Computed values

amorphous SnZnO$_{x}$ (Sn:Zn = 58:42); r2SCAN with HSE06's shift (remark: a learned potential made the glass); real part of the refractive index at 633 nm 2.092
amorphous Zn46Si30Ga24 oxide; r2SCAN with HSE06's shift (remark: a learned potential made the glass); real part of the refractive index at 633 nm 1.762